DFT results

With DFT-HSE06, we obtain for hafnium fluoride [C2/c] a calculated direct gap E_g^dir of 7.90 eV.
Calculations on Cu3KTe2 [C2/m] with DFT-HSE06 yield a calculated direct gap E_g^dir of 1.14 eV.
Calculations on OSZn2 [I-42d] with DFT-HSE06 yield a calculated direct gap E_g^dir of 2.56 eV.
With DFT-HSE06, we obtain for GdI6K2Tl [C2] a calculated direct gap E_g^dir of 4.16 eV and a calculated band gap with SOC of 3.69 eV.